{"formula": "CePu2Rb2S6", "sg": "C2/m, #12", "xc": "r²SCAN+rVV10", "plasma frequency [eV]": 0.16, "rms Fermi velocity [×10⁵ m/s]": 0.16, "resistivity times mean free path [×10⁻¹⁶ Ω m²]": 364, "lowest plasma frequency [eV]": 0.02, "highest plasma frequency [eV]": 0.21, "resistivity times mean free path along best axis [×10⁻¹⁶ Ω m²]": 218}
{"formula": "Se2SnTe3Y6", "sg": "C2/m, #12", "xc": "r²SCAN+rVV10", "plasma frequency [eV]": 3.63, "rms Fermi velocity [×10⁵ m/s]": 5.79, "resistivity times mean free path [×10⁻¹⁶ Ω m²]": 22.4, "lowest plasma frequency [eV]": 3.02, "highest plasma frequency [eV]": 3.90, "resistivity times mean free path along best axis [×10⁻¹⁶ Ω m²]": 19.4}